Simulation summary

crystal  system  functional  remark  result
amorphous indium gallium zinc oxide with an atomic ratio of In:Ga:Zn = 2:3:1  In atom (bonded to 5 O at 2.07 to 2.33 Å), defect-free, quenched sample 7  DFT (r2SCAN)  such values missed their lab check, which had only other elements; a learned potential made the glass; the sign means little, as η is near 1  C_Q(¹¹⁵In) 206 MHz; quadrupolar asymmetry parameter ηQ 0.97
amorphous In-Zn oxide (In:Zn = 1:2)  In atom (bonded to 5 O at 2.06 to 2.30 Å), defect-free, quenched sample 4  HSE06 on r²SCAN geometries  such values missed their lab check, which had only other elements; a learned potential made the glass  C_Q(¹¹⁵In) 190 MHz
amorphous indium gallium zinc oxide with an atomic ratio of In:Ga:Zn = 3:2:1  In atom (with a share of the trapped electrons; neighbours O at 2.27, 2.29, 2.31 and 2.42 Å; nearest metal Ga at 2.85 Å; 1.67 Å from the defect) at an O vacancy holding one H (charge -1; as H on metal; the missing O was bonded to 1 In, 1 Ga and 1 Zn; nearest metals In at 1.7 Å, Ga at 1.8 Å, Ga at 2.7 Å, Ga at 3.1 Å and In at 3.7 Å)  LAK on r²SCAN geometries  such values missed their lab check, which had only other elements; a learned potential made the glass; metals trap two of the electrons, and in HSE06 such forms are almost never as stable as charge +1; includes a lasting rearrangement of the glass  C_Q(¹¹⁵In) -251 MHz; quadrupolar asymmetry parameter ηQ 0.23
amorphous indium gallium zinc oxide with an atomic ratio of In:Ga:Zn = 3:1:2  In atom (bonded to 4 O and 1 H; to 5 O without the defect; 1.92 Å from the defect) at interstitial H (charge -1; as H on metal; nearest metals Ga at 1.7 Å, In at 1.9 Å, In at 2.3 Å, Zn at 3.2 Å and Ga at 3.5 Å)  HSE06 on r²SCAN geometries  such values missed their lab check, which had only other elements; a learned potential made the glass; usually not the lowest form at this charge  C_Q(¹¹⁵In) 178 MHz